Computed values

PBEsol on HSE06 geometries run on HfZrO4 (Pc, No. 7), Hf vacancy (V_Hf), polar orthorhombic phase, Hf and Zr in alternate (001) planes, charge -1, spin 1/2, about C1 symmetry, nucleus: Zr with 7 O at 2.05 to 2.33 Å, 4.18 Å from the atom with the most spin (remark: the state is in doubt; the isotropic part is numerically unsure by about 3 MHz; the isotropic part lacks core polarization) finished: isotropic hyperfine parameter a for zirconium-91 = -1.64 MHz
DD-PBE0 on HSE06 geometries run on monoclinic ZrO2, H–H defect pair (H_i–H_i), charge +1, spin 1/2, about C1 symmetry, nucleus: Zr with 7 O at 2.07 to 2.27 Å, 3.25 Å from the atom with the most spin (remark: hardly checked against measurements for such a metal; this charge is never the stable one; much of the isotropic part may be the PAW potential's error; the isotropic part is numerically unsure by about 3 MHz; the orbital term is left out, and may be large; the isotropic part lacks core polarization) finished: isotropic hyperfine parameter a for zirconium-91 = 28.6 MHz